a Si dangling bond (backed by three C) near the interface of SiO2 on the polar faces of 4H-SiC, 0.8 Å into the 4H-SiC from interface 1, the Si face, (0001), of 4H-SiC against SiO2, total charge 0, reaction: Si-H + H′2 → Si-H′ + HH′ / DFT (r2SCAN) (remark: one path at one site in one model; an end point may not be fully relaxed; the reactants have a lower arrangement; the products have a lower arrangement; only H's modes are counted; the same calculation in HSE06 missed its lab check) / zero-point correction to the forward barrier (with hydrogen): -0.041 eV / zero-point correction to the forward barrier (with deuterium): -0.029 eV / zero-point correction to the reverse barrier (with hydrogen): -0.042 eV / zero-point correction to the reverse barrier (with deuterium): -0.029 eV / zero-point correction to the reaction energy (with hydrogen): 0.001 eV / zero-point correction to the reaction energy (with deuterium): 0.001 eV
threefold-coordinated Ga atom with one dangling bond and three As neighbours, near the interface between HfO$_2$ and GaAs(110), 1.0 Å into the GaAs from interface 1, the upper (110) face of GaAs against HfO2, total charge +1, reaction: Ga-H + H in a bond of the channel → bare Ga + H2 / DFT (r2SCAN) (remark: one path at one site in one model; the bonds that change differ from those named; only H's modes are counted; not checked against measurements) / zero-point correction to the forward barrier (with hydrogen): -0.097 eV / zero-point correction to the forward barrier (with deuterium): -0.068 eV / zero-point correction to the reverse barrier (with hydrogen): -0.087 eV / zero-point correction to the reverse barrier (with deuterium): -0.062 eV / zero-point correction to the reaction energy (with hydrogen): -0.010 eV / zero-point correction to the reaction energy (with deuterium): -0.007 eV
reaction Mo((CH3)3CN)2(N(CH3)2)2* → Mo((CH3)3CN)2(CH3NCH2)(N(CH3)2)* + H* on Si-terminated Mo3Si(110) / rev-vdW-DF2 / zero-point correction to the forward barrier: -0.11 eV
vacant O site near the boundary between Al$_2$SiO$_5$ and GaN(0001), 0.8 Å into the amorphous Al2SiO5 from interface 1, the Ga face, (0001), of GaN against Al2SiO5, total charge +2, reaction: H in the O vacancy + H on a nearby anion → the vacancy + H2 / DFT (r2SCAN) (remark: one path at one site in one model; the reactants have a lower arrangement; only H's modes are counted; not checked against measurements) / zero-point correction to the forward barrier (with hydrogen): -0.154 eV / zero-point correction to the forward barrier (with deuterium): -0.109 eV / zero-point correction to the reverse barrier (with hydrogen): -0.080 eV / zero-point correction to the reverse barrier (with deuterium): -0.057 eV / zero-point correction to the reaction energy (with hydrogen): -0.074 eV / zero-point correction to the reaction energy (with deuterium): -0.053 eV
dangling bond on a germanium atom with two Ge and one O nearest neighbors, in the vicinity of the Al$_2$O$_3$/Ge(001) interface, 0.9 Å into the Ge from interface 1, the upper (001) face of Ge against Al2O3, total charge 0, reaction: Ge• + HCl → Ge-Cl + H / DFT (r2SCAN) (remark: one path at one site in one model; the released atom ends up bonded, not free; only H's modes are counted, with one too many at the saddle; not checked against measurements) / zero-point correction to the forward barrier (with hydrogen): -0.071 eV / zero-point correction to the forward barrier (with deuterium): -0.051 eV / zero-point correction to the reverse barrier (with hydrogen): -0.039 eV / zero-point correction to the reverse barrier (with deuterium): -0.027 eV / zero-point correction to the reaction energy (with hydrogen): -0.033 eV / zero-point correction to the reaction energy (with deuterium): -0.023 eV
vacant O site near the boundary between Al$_2$O$_3$ and Al$_{0.25}$Ga$_{0.75}$N(0001), 1.1 Å into the amorphous Al2O3 from interface 2, the N face, (000-1), of Al0.25Ga0.75N against Al2O3, total charge 0, reaction: the O vacancy + H2 → 2 H on its cations / DFT (r2SCAN) (remark: one path at one site in one model; the H2 is bound to the site; only H's modes are counted; not checked against measurements) / zero-point correction to the forward barrier (with hydrogen): -0.062 eV / zero-point correction to the forward barrier (with deuterium): -0.044 eV / zero-point correction to the reverse barrier (with hydrogen): -0.047 eV / zero-point correction to the reverse barrier (with deuterium): -0.033 eV / zero-point correction to the reaction energy (with hydrogen): -0.016 eV / zero-point correction to the reaction energy (with deuterium): -0.011 eV
a regular Si-O bond near the interface of SiO2 on Si0.75Ge0.25(001) strained to Si, 0.6 Å into the Si0.75Ge0.25 from interface 1, total charge 0, reaction: Si-O + NH3 → Si-NH2 + H-O / DFT (r2SCAN) (remark: one path at one site in one model; the bonds that change differ from those named; only H's modes are counted; not checked against measurements) / zero-point correction to the forward barrier (with hydrogen): -0.161 eV / zero-point correction to the forward barrier (with deuterium): -0.114 eV / zero-point correction to the reverse barrier (with hydrogen): -0.125 eV / zero-point correction to the reverse barrier (with deuterium): -0.088 eV / zero-point correction to the reaction energy (with hydrogen): -0.036 eV / zero-point correction to the reaction energy (with deuterium): -0.025 eV
normal Hf-O bond near the interface of a-HfO$_2$ on a WS$_2$ monolayer, 2.2 Å into the amorphous HfO2 from interface 1, total charge 0, reaction: Hf-O + HF → Hf-F + H-O / r2SCAN+rVV10 (remark: one path at one site in one model; the start was held apart, and is no minimum; a doubtful saddle; no saddle lies above both ends; only H's modes are counted; not checked against measurements) / zero-point correction to the forward barrier (with hydrogen): 0.000 eV / zero-point correction to the forward barrier (with deuterium): 0.000 eV / zero-point correction to the reverse barrier (with hydrogen): -0.073 eV / zero-point correction to the reverse barrier (with deuterium): -0.051 eV / zero-point correction to the reaction energy (with hydrogen): 0.073 eV / zero-point correction to the reaction energy (with deuterium): 0.051 eV
a Si dangling bond (backed by three O) near the interface of SiO2 on Si0.5Ge0.5(001) strained to Si, 3.6 Å into the amorphous SiO2 from interface 2, total charge 0, reaction: Si• + H2S → Si-SH + H / DFT (r2SCAN) (remark: one path at one site in one model; an end point may not be fully relaxed; only H's modes are counted, with one too many at the saddle; not checked against measurements) / zero-point correction to the forward barrier (with hydrogen): -0.149 eV / zero-point correction to the forward barrier (with deuterium): -0.105 eV / zero-point correction to the reverse barrier (with hydrogen): 0.023 eV / zero-point correction to the reverse barrier (with deuterium): 0.017 eV / zero-point correction to the reaction energy (with hydrogen): -0.172 eV / zero-point correction to the reaction energy (with deuterium): -0.122 eV
vacant N site near the boundary between Al$_2$O$_3$ and GaN(0001), 6.1 Å into the GaN from interface 2, the N face, (000-1), of GaN against Al2O3, total charge +2, reaction: H in the N vacancy → the vacancy + H on a nearby anion / DFT (r2SCAN) (remark: one path at one site in one model; the products have a lower arrangement; only H's modes are counted; not checked against measurements) / zero-point correction to the forward barrier (with hydrogen): 0.010 eV / zero-point correction to the forward barrier (with deuterium): 0.007 eV / zero-point correction to the reverse barrier (with hydrogen): -0.158 eV / zero-point correction to the reverse barrier (with deuterium): -0.111 eV / zero-point correction to the reaction energy (with hydrogen): 0.167 eV / zero-point correction to the reaction energy (with deuterium): 0.118 eV
regular hafnium–oxygen bond near the interface of HfO$_2$ on GaN(0001), 1.4 Å into the amorphous HfO2 from interface 1, the Ga face, (0001), of GaN against HfO2, total charge 0, reaction: among the atoms of Hf-O + H2, a step that breaks H-H and forms O-H, Hf-H and Hf-H / DFT (r2SCAN) (remark: one path at one site in one model; a more direct path may be much lower; only H's modes are counted; not checked against measurements) / zero-point correction to the forward barrier (with hydrogen): -0.085 eV / zero-point correction to the forward barrier (with deuterium): -0.060 eV / zero-point correction to the reverse barrier (with hydrogen): -0.113 eV / zero-point correction to the reverse barrier (with deuterium): -0.080 eV / zero-point correction to the reaction energy (with hydrogen): 0.029 eV / zero-point correction to the reaction energy (with deuterium): 0.020 eV
O vacancy near the HfO$_2$/SiO$_2$/Si$_{0.75}$Ge$_{0.25}$(001) interface (Si$_{0.75}$Ge$_{0.25}$ strained to Si), 1.2 Å into the amorphous SiO2 from interface 1, the upper (001) face of Si0.75Ge0.25 against SiO2, total charge 0, reaction: Si-Si + H2O → Si-OH + H-Si / DFT (r2SCAN) (remark: one path at one site in one model; may include a change elsewhere in the stack; only H's modes are counted, with one too many at the saddle; not checked against measurements) / zero-point correction to the forward barrier (with hydrogen): -0.045 eV / zero-point correction to the forward barrier (with deuterium): -0.032 eV / zero-point correction to the reverse barrier (with hydrogen): 0.051 eV / zero-point correction to the reverse barrier (with deuterium): 0.036 eV / zero-point correction to the reaction energy (with hydrogen): -0.096 eV / zero-point correction to the reaction energy (with deuterium): -0.068 eV
Ge3≡Ge• dangling bond near the GeO$_2$/Ge(110) interface, 0.9 Å into the Ge from interface 1, total charge 0, reaction: Ge• + H2 → Ge-H + H / DFT (r2SCAN) (remark: one path at one site in one model; the released atom ends up bonded, not free; may include a change elsewhere in the stack; only H's modes are counted; not checked against measurements) / zero-point correction to the forward barrier (with hydrogen): -0.088 eV / zero-point correction to the forward barrier (with deuterium): -0.062 eV / zero-point correction to the reverse barrier (with hydrogen): -0.123 eV / zero-point correction to the reverse barrier (with deuterium): -0.087 eV / zero-point correction to the reaction energy (with hydrogen): 0.035 eV / zero-point correction to the reaction energy (with deuterium): 0.025 eV
normal Si-O bond close to the Si(001)/HfSiO$_4$ interface, 0.1 Å into the Si from interface 1, the upper (001) face of Si against HfSiO4, total charge 0, reaction: Si-O + HF → Si-F + H-O / DFT (r2SCAN) (remark: one path at one site in one model; the end is hardly a minimum; only H's modes are counted, with one too many at the saddle; not checked against measurements) / zero-point correction to the forward barrier (with hydrogen): 0.041 eV / zero-point correction to the forward barrier (with deuterium): 0.029 eV / zero-point correction to the reverse barrier (with hydrogen): 0.002 eV / zero-point correction to the reverse barrier (with deuterium): 0.002 eV / zero-point correction to the reaction energy (with hydrogen): 0.038 eV / zero-point correction to the reaction energy (with deuterium): 0.027 eV
a Si dangling bond (backed by three Si) near the interface of HfO2 on Si(001), 0.6 Å into the Si from interface 1, the upper (001) face of Si against HfO2, total charge 0, reaction: Si-H + NH3 → Si-NH2 + H2 / DFT (r2SCAN) (remark: one path at one site in one model; the bonds that change differ from those named; only H's modes are counted, with one too many at the saddle; not checked against measurements) / zero-point correction to the forward barrier (with hydrogen): -0.079 eV / zero-point correction to the forward barrier (with deuterium): -0.056 eV / zero-point correction to the reverse barrier (with hydrogen): 0.071 eV / zero-point correction to the reverse barrier (with deuterium): 0.050 eV / zero-point correction to the reaction energy (with hydrogen): -0.150 eV / zero-point correction to the reaction energy (with deuterium): -0.106 eV
Si•(O₂Si) dangling bond near the Si(001)/SiO$_2$ boundary in interface model 2, 0.9 Å into the amorphous SiO2 from interface 1, total charge 0, reaction: Si-Cl + H2O → Si-OH + HCl / DFT (r2SCAN) (remark: one path at one site in one model; only H's modes are counted, with one too many at the saddle; not checked against measurements) / zero-point correction to the forward barrier (with hydrogen): -0.044 eV / zero-point correction to the forward barrier (with deuterium): -0.031 eV / zero-point correction to the reverse barrier (with hydrogen): 0.059 eV / zero-point correction to the reverse barrier (with deuterium): 0.042 eV / zero-point correction to the reaction energy (with hydrogen): -0.103 eV / zero-point correction to the reaction energy (with deuterium): -0.073 eV